DFT results

DFT-HSE06 gives monoclinic TeSe2 in C2 a computed direct band gap of 1.25 eV and a computed E_gap with SO coupling of 1.08 eV.
r²SCAN+rVV10 gives rhombohedral Na2Y2PoSe3 in R3m a computed direct band gap of 1.90 eV.
DFT-PBE gives orthorhombic SmLuO3 in Cmcm (remark: 4f levels left out) a computed direct band gap of 2.48 eV.
DFT-HSE06 predicts that CsTlSe in F-43m has a computed direct band gap of 1.90 eV, a density ρ of 4.30 g/cm^3 and an energy above the convex hull of competing phases of 38 meV per atom.